Computed values

Calculations on initially bare RuAl(110), after adsorbing 4.0 I per nm² (1.00 nm² cell) with r2SCAN+rVV10 (remark: from a provisional projection; r2SCAN+rVV10's magnetism here may be an artefact) yield an average ICOHP of the I-Ru bonds for added I coordinated to 2 Ru of -1.78 eV and a mean I-Ru bond order (ICOBI) for added I bonded to 2 Ru of 0.35.